| formula | symmetry | case | functional | remark | result |
|---|---|---|---|---|---|
| CdHg₃S₂Te₂ | R3m, #160 | (112̄0)-oriented surface, t_film = 10.9 Å | r²SCAN | - | mean NN distance 2.627 Å; slab thickness between the outermost nuclei 9.922 Å; min. internuclear distance 2.479 Å |
| Cd₅SSeTe₃ | R3m, #160 | (112̄0)-oriented surface, t_film = 6.7 Å | r²SCAN | - | mean NN distance 2.652 Å; slab thickness between the outermost nuclei 5.100 Å; min. internuclear distance 2.475 Å |
| Sr₂CuGe₂O₇ | P4̄2₁m, #113 | (100)-oriented surface, t_film = 12.4 Å | r²SCAN | - | mean NN distance 1.883 Å; slab thickness between the outermost nuclei 10.54 Å; min. internuclear distance 1.707 Å |
| Cr₃Co | - | (001) surface slab, approximately 8 Å thick, {110} in cubic notation, with iron replacing the outermost cobalt | PBEsol | doubtful | mean NN distance 2.371 Å; out-of-plane distance between the outermost atoms 5.965 Å; nearest-neighbour separation between a substitutional atom and the host film 2.332 Å |